Formula	Case	Theory	Remark	Result
hydroxylated bixbyite In2O3(111), with 3.4 bridging OH per nm²	reaction O-H* + HfCl4 → O-HfCl3* + HCl (first ligand exchange), 1.78 nm² cell	HSE06-D3(BJ)//r2SCAN+rVV10	not checked against measurements; other bonds change too	E(separated products) − E(separated reactants) -1.23 eV; E$_{rxn}$ with the gaseous product still adsorbed, relative to the separated reactants -1.55 eV; energy needed to release the adsorbed product into the gas phase 0.32 eV
a-SiO$_{2}$ with an OH site density of 4.1 sites/nm²	reaction O-[C5H13O2Si]* + Ru(EtCp)(dmpd) → O-Ru(EtCp)* + [C5H13O2Si]dmpd (Ru(EtCp)(dmpd) = (2,4-dimethylpentadienyl)(ethylcyclopentadienyl)ruthenium) at a full inhibitor layer of trimethoxy(propyl)silane (bound by Si(nPr)(OMe)3 + H* → SiC5H13O2* + CH4O; 2.8 per nm²), less one molecule per cell,, slab cell with a surface area of 1.45 nm²	ωB97M-V//r2SCAN+rVV10	not checked against measurements; one patch of a glass that a learned potential made; the slab has a lower form	adsorbed-product state energy with respect to the isolated reactants 1.83 eV
the reaction Al(iPr-amd)I* → Al(iPr-amd)* + I* on Al-terminated θ-CuAl2(001)	iPr-amd: N,N'-diisopropylacetamidinate	r2SCAN+rVV10//rev-vdW-DF2	this method puts whole depositions too far uphill	reaction energy with each species adsorbed separately -0.06 eV
elementary step CH$_{3}$CC* → CH$_{3}$C* + C* on Mo$_{3}$Si(110) with Si termination	-	r2SCAN+rVV10//rev-vdW-DF2	not checked against measurements	reaction energy with each species adsorbed separately 0.98 eV
Si(100)-(2×1) surface with every surface dimer terminated by one F per atom	etch step (*Ge)2(*GeF)SiF → the surface without it + SiF2(g) (SiF2 leaving, with its neighbour's F; Ge in place of three of the site's Si neighbours), A = 1.18 nm² per surface cell	HSE06-D3(BJ)//r2SCAN+rVV10	r2SCAN+rVV10 missed its lab check on desorption; for the first to leave a perfect terrace	ΔE$_{rxn}$ including desorption of the products 3.17 eV
W(110) with 8.0×10¹⁴ cm⁻² F adsorbed on the terrace	etch step *WF3 + *F → WF4(g) (the W is an adatom, and takes F from the terrace), A = 1.13 nm² per surface cell	rev-vdW-DF2//r2SCAN+rVV10	not checked against measurements; a structure isn't fully relaxed	ΔE$_{rxn}$ including desorption of the products 4.06 eV; energy of the desorbed gaseous product relative to its adsorbed state 3.93 eV
bare Ru(0001) slab	reaction Hthd → C11H19O2* + H* (by C-H scission; Hthd = 2,2,6,6-tetramethyl-3,5-heptanedione (enol)), slab cell with a surface area of 1.57 nm²	RPBE//r2SCAN+rVV10	not checked against measurements	ΔE$_{rxn}$ (separated reactants → adsorbed products, surface annealed) 1.13 eV
reaction Ti(N(CH3)2)3(NH2)(Cp)* + H* → Ti(N(CH3)2)2(NH2)(Cp)* + HN(CH3)2* on N/Ti-terminated TiN(100)	-	r2SCAN+rVV10//rev-vdW-DF2	this method puts whole depositions too far uphill	reaction energy with each species adsorbed separately -1.77 eV
the reaction SiHI2* → SiI2* + H* on Si-terminated hexagonal MoSi2(10-11)	-	RPBE//rev-vdW-DF2	not checked against measurements; the surface itself rearranges; an adsorbate has partly split	reaction energy with each species adsorbed separately -0.58 eV
EtCp* → cyclo[C(CHCH$_{3}$)CHCHCHCH]* + H* on Ir(211)	-	RPBE//rev-vdW-DF2	not checked against measurements	reaction energy with each species adsorbed separately -0.24 eV
cyclo[CH$_{2}$CHCHCHCHCH](ad) → CH$_{2}$CHCHCHCHCH(ad) isomerization at the Cu(111) surface	-	optB88-vdW//rev-vdW-DF2	not checked against measurements	reaction energy with each species adsorbed separately 0.82 eV
the reaction cyclo[CH(CH2CH3)CH2CH2CH2CH2]* → cyclo[C(CH2CH3)CH2CH2CH2CH2]* + H* on Co(0001)	-	rev-vdW-DF2	not checked against measurements	reaction energy with each species adsorbed separately 0.55 eV
amorphous Al2O3 with 7.2 OH per nm²	reaction [C5H7O2]* + Hf(NMe2)4 → NMe2* + [C5H7O2]Hf(NMe2)3* (Hf(NMe2)4 = tetrakis(dimethylamido)hafnium) at a full inhibitor layer of acetylacetone (enol) (bound by Hacac + OH* → C5H7O2* + H2O; 3.6 per nm²), less one molecule per cell,, 1.11 nm² cell	HSE06-D3(BJ)//r2SCAN+rVV10	not checked against measurements; one patch of a glass that a learned potential made; the slab has a lower form	adsorbed-product state energy with respect to the isolated reactants 0.56 eV
the reaction SiHCl3* → SiCl3* + H* on Si-terminated C54-TiSi2(111)	-	RPBE//rev-vdW-DF2	not checked against measurements; an adsorbed state has a lower form, perhaps behind a barrier; a pose with a barely broken bond is lower	reaction energy with each species adsorbed separately -0.29 eV
the reaction W(CH3)* → W(CH2)* + H* on Si-terminated tetragonal WSi2(112)	-	r2SCAN+rVV10//rev-vdW-DF2	this method puts whole depositions too far uphill	reaction energy with each species adsorbed separately -0.09 eV
bare Mo(110) slab	reaction MoO2Cl2 → MoO2Cl* + Cl* at a full inhibitor layer of pivalic acid (bound by tBuCOOH → C5H9O* + O* + ½ H2; 2.6 per nm²), less one molecule per cell,, slab cell with a surface area of 1.54 nm²	r2SCAN+rVV10	not checked against measurements	adsorbed-product state energy with respect to the isolated reactants -4.90 eV